non-crystalline SiO₂, reaction Si-O + H2S → Si-SH + H-O of one molecule with one Si-O bond, representative scissile bond of 1.61 Å, attacked Si center 4-fold coordinated by O, departing O 2-fold by Si with a bond angle of 158°
functional: PBE0-D3(BJ) on r2SCAN+rVV10 geometries
remark: not checked against measurements; a learned potential made the glass
energy of the molecular precursor state relative to the gas-phase molecule plus the empty glass: -0.40 eV

Ru_3 cluster on W(110) with a 1/2 ML (2×1) O overlayer in threefold hollows, lowest-energy isomer located, incl. any surface reaction
functional: DFT (PBEsol)
remark: the same calculation in r2SCAN+rVV10 missed its lab check; it reacts with the surface, and a lower structure may well be missing
Eb = [n E_adatom/slab − E_cluster/slab − (n − 1) E_slab]/n: 0.71 eV
energy per atom relative to the bulk metal: 1.04 eV
average binding energy per atom of the supported cluster, free-atom reference (positive = bound): 6.73 eV

the reaction Si2* → 2 Si* on Ru(0001)
functional: harmonic transition-state theory on RPBE//rev-vdW-DF2
log10 of the reverse rate constant in s⁻¹ at 300 °C, per site at unit coverages: 9.6

Ru impurity at the bcc-Mo Σ19(116)[11̄0] STGB, lowest-energy interstitial site, one solute atom per 0.61 nm²
functional: DFT (r2SCAN)
remark: this method missed its lab check
impurity segregation energy with respect to the substitutional position in bulk Mo (negative = attractive): -0.34 eV

non-crystalline HfSiO₄, one Ne atom
functional: r2SCAN+rVV10
remark: not checked against measurements; a learned potential made the glass
incorporation energy at the lowest-energy site (relative to the isolated gas species, negative if bound, median of 5 supercells): -0.16 eV
dissolution energy at the most favorable site including zero-point energy (referenced to the free gas, negative for binding, median across 5 cells): -0.15 eV

anatase TiO₂ supercell of 8 formula units with 1 Ga and 1 P substituting for Ti, lowest-energy config. found, stress σ = 0, s.g. P1, ideal anatase axes a ≤ b
functional: r2SCAN+rVV10
remark: not checked against measurements; from finite fields, so perhaps 2-3% low
a-axis high-frequency permittivity ε∞: 5.38
high-frequency relative permittivity ε∞ in the b direction: 4.99
ε∞ along c: 4.41

the Σ19 (116)[1-10] symmetric tilt grain boundary in diamond-cubic Si
functional: DFT (PBEsol)
remark: from thin grains and few k-points, so it can be tenths of an eV off; a lower structure may exist; may depend on the cell's size
energy of the highest occupied state relative to the bulk valence-band top: -0.09 eV
lowest unoccupied level relative to the bulk conduction band minimum: -0.01 eV

monoclinic HfO2 (P21/c), N on O's site next to interstitial H, charge +1, spin 1/2, on the O site with 3 Hf at a mean 2.08 Å, about C1 symmetry, nucleus: O with 4 Hf at 2.16 to 2.30 Å and 1 H at 2.38 Å, 2.87 Å from the atom with the most spin
functional: PBEsol on HSE06 geometries
remark: this charge is never the stable one
a_iso(¹⁷O): -2.71 MHz
¹⁷O axial hyperfine parameter b with A∥ = a + 2b: -4.49 MHz
¹⁷O nuclear quadrupole coupling e²Qq/h: -0.69 MHz
integrated spin magnetization in the atom's Voronoi volume: 0.026 electrons

amorphous TiO2 with 4.1 OH per nm², carrying the product of O-H* + MoF6 → O-MoF5* + HF (with that O pulled off the surface in the product's settled form), H2 adsorbed, 1.46 nm² periodic slab model
functional: transition-state theory on r2SCAN+rVV10
remark: not checked against measurements; one patch of a glass that a learned potential made; the precursor's own reaction is doubtful; the reference surface relaxed to a lower form
base-10 logarithm of the Arrhenius A factor for non-dissociative desorption in s⁻¹ at 250 °C: 11.5
common logarithm of k_des in s⁻¹ for the molecularly adsorbed species leaving intact at 150 °C: 12.2
common logarithm of k_des in s⁻¹ for the molecularly adsorbed species leaving intact at 250 °C: 12.1
common logarithm of k_des in s⁻¹ for the molecularly adsorbed species leaving intact at 350 °C: 12.0
common logarithm of k_des in s⁻¹ for the molecularly adsorbed species leaving intact at 450 °C: 11.9

otherwise H-covered 4H-SiC(000-1) with bilayer steps, reaction SiCl3CH3(g) → SiCl2CH3* + Cl* (dissociative adsorption; SiCl2CH3 goes to the C atom and Cl to the Si atom) at an atom of a step's edge and the lower terrace's nearest (bare Si and bare C), 2.62 nm² cell
functional: r2SCAN+rVV10
ZPE contribution to the surface reaction barrier Ea, referenced to the adsorbed reactant: 0.02 eV
ZPE correction to the transition state energy, referenced to the separated reactants: 0.04 eV
ZPE(adsorbed state before reaction) − ZPE(separated reactants): 0.02 eV
zero-point energy correction to the reaction energy from the separated reactants to the product: 0.07 eV

amorphous InGaZnO₄ generated with a cooling rate of 3 K/ps, Zn atom (bonded to 5 O; to 4 O without the defect; 3.68 Å from the defect) at an O vacancy holding two H (charge +2; as one H on metal and a hydroxyl; the missing O was bonded to 2 In, 1 Ga and 1 Zn; nearest metals Ga at 1.9 Å, Zn at 2.1 Å, In at 2.3 Å, In at 2.5 Å and Zn at 3.3 Å)
functional: HSE06 on r2SCAN geometries
remark: such values missed their lab check; a learned potential made the glass
⁶⁷Zn NQCC (C_Q): 32.0 MHz

wurtzite AlN (P63mc), Ag on Al's site
functional: DD-RSH-CAM
remark: less sure for a partly filled d or f shell
(−/2−) CTL above the VBM: 2.99 eV
(−/2−) CTL below the CBM: 3.41 eV